compound; system; theory; remark; reverse activation barrier from the separately adsorbed products [eV]
breakdown of RhH(PF3)4* into RhH(PF3)3* and PF3* on an Rh(111) surface carrying a preadsorbed P layer of 5.1 atoms per nm²; A = 1.57 nm²; rev-vdW-DF2; "this method missed its lab check on clean surfaces' barriers; the surface itself rearranges"; 2.58